Calculations on an O atom (bonded to 3 In and 1 Ga; 3.01 Å from the defect) at an O vacancy holding two H (charge +2; as one H on metal and a hydroxyl; the missing O was bonded to 1 In, 1 Ga and 2 Zn; nearest metals Ga at 1.8 Å, In at 2.1 Å, Zn at 2.4 Å, Zn at 2.5 Å and In at 3.5 Å) in non-crystalline InGaZnO4 formed by cooling at 270 kelvin per picosecond with HSE06 on r2SCAN geometries (remark: such values missed their lab check; a learned potential made the glass) yield a ¹⁷O quadrupole coupling constant (C_Q) of 3.07 MHz.

Calculations on an O atom (bonded to 1 In and 2 Zn; 3.61 Å from the defect) at interstitial H (charge +1; as a hydroxyl; nearest metals In at 2.5 Å, In at 2.6 Å, Zn at 2.7 Å, In at 2.8 Å and Zn at 2.8 Å) in amorphous In-Ga-Zn oxide (In:Ga:Zn = 1:1:2) with r²SCAN (remark: such values missed their lab check; a learned potential made the glass) yield a ¹⁷O quadrupole coupling constant (C_Q) of -2.44 MHz and a η_Q of 0.62.

With r²SCAN, we obtain for an O atom (bonded to 1 In and 2 Ga; to 3 Ga without the defect; 1.52 Å from the defect) at an O vacancy (charge +2; the missing O was bonded to 1 In and 2 Ga; nearest metals Ga at 1.7 Å, Ga at 1.8 Å, In at 2.1 Å, Ga at 3.0 Å and Ga at 3.2 Å) in amorphous In-Ga oxide (In:Ga = 1:1) (remark: such values missed their lab check; a learned potential made the glass) a ¹⁷O quadrupole coupling constant (C_Q) of 4.05 MHz and a η_Q of 0.39.

Calculations on an O atom (bonded to 3 In and 1 Ga; 3.38 Å from the defect) at an O vacancy holding two H (charge 0; as two H on metals; the missing O was bonded to 3 In and 1 Zn; nearest metals In at 2.1 Å, In at 2.1 Å, In at 2.1 Å, In at 3.3 Å and In at 3.8 Å) in amorphous In-Ga-Zn oxide (In:Ga:Zn = 4:1:1) with LAK on r2SCAN geometries (remark: such values missed their lab check; a learned potential made the glass; includes a lasting rearrangement of the glass) yield a ¹⁷O quadrupole coupling constant (C_Q) of -1.81 MHz.

With LAK on r2SCAN geometries, we obtain for an O atom (bonded to 2 In and 2 Zn; 3.00 Å from the defect) at an O vacancy holding one H (charge -1; as H on metal; the missing O was bonded to 1 Ga and 2 Zn; nearest metals Zn at 2.0 Å, Zn at 2.0 Å, Ga at 2.1 Å, In at 2.6 Å and Ga at 3.3 Å) in a-InGaZnO (In:Ga:Zn = 5:1:3) (remark: such values missed their lab check; a learned potential made the glass; metals trap two of the electrons, and in HSE06 such forms are almost never as stable as charge +1) a ¹⁷O quadrupole coupling constant (C_Q) of 2.35 MHz.

With HSE06 on r2SCAN geometries, we obtain for an O atom (bonded to 1 In, 1 Ga and 2 Zn at 1.84 to 2.38 Å) in a-InGaZnO (In:Ga:Zn = 5:1:6) (defect-free, quenched sample 1) (remark: such values missed their lab check; a learned potential made the glass) a ¹⁷O quadrupole coupling constant (C_Q) of -3.79 MHz.

With LAK on r2SCAN geometries, we obtain for an O atom (bonded to 3 Ga; 3.78 Å from the defect) at interstitial H (charge +1; as a hydroxyl; nearest metals Zn at 2.5 Å, In at 2.7 Å, Zn at 2.8 Å, Ga at 3.0 Å and Zn at 3.0 Å) in a-InGaZnO (In:Ga:Zn = 1:3:2) (remark: such values missed their lab check; a learned potential made the glass) a ¹⁷O quadrupole coupling constant (C_Q) of 4.87 MHz.

With HSE06 on r2SCAN geometries, we obtain for an O atom (bonded to 2 In, 1 Ga and 1 Zn at 1.91 to 2.32 Å) in a-InGaZnO (In:Ga:Zn = 3:1:1) (defect-free, quenched sample 1) (remark: such values missed their lab check; a learned potential made the glass) a ¹⁷O quadrupole coupling constant (C_Q) of 2.79 MHz.

With HSE06 on r2SCAN geometries, we obtain for an O atom (bonded to 4 Ga; 2.52 Å from the defect) at interstitial H (charge -1; as a hydroxyl; nearest metals Ga at 2.4 Å, Ga at 2.6 Å, Ga at 2.7 Å, Ga at 2.8 Å and Ga at 2.9 Å) in amorphous Ga2O3 (a-Ga2O3) (remark: such values missed their lab check; a learned potential made the glass; metals trap two of the electrons, and in HSE06 such forms are almost never as stable as charge +1; includes a lasting rearrangement of the glass) a ¹⁷O quadrupole coupling constant (C_Q) of -2.38 MHz.

Calculations on an O atom (bonded to 1 In and 2 Ga; 3.78 Å from the defect) at interstitial H (charge +1; as a hydroxyl; nearest metals Zn at 2.4 Å, Zn at 2.5 Å, Zn at 2.5 Å, Zn at 2.6 Å and Ga at 2.8 Å) in a-InGaZnO (In:Ga:Zn = 1:3:6) with LAK on r2SCAN geometries (remark: such values missed their lab check; a learned potential made the glass) yield a ¹⁷O quadrupole coupling constant (C_Q) of 4.95 MHz.

With r²SCAN, we obtain for an O atom (bonded to 4 In at 2.12 to 2.27 Å) in amorphous In-Zn-O with In:Zn = 5:1 (defect-free, quenched sample 2) (remark: such values missed their lab check; a learned potential made the glass) a ¹⁷O quadrupole coupling constant (C_Q) of -2.18 MHz and a η_Q of 0.52.

With HSE06 on r2SCAN geometries, we obtain for an O atom (bonded to 4 In at 2.12 to 2.40 Å) in amorphous In2O3 (a-In2O3) (defect-free, quenched sample 1) (remark: such values missed their lab check; a learned potential made the glass; the sign means little, as η is near 1) a ¹⁷O quadrupole coupling constant (C_Q) of -2.00 MHz.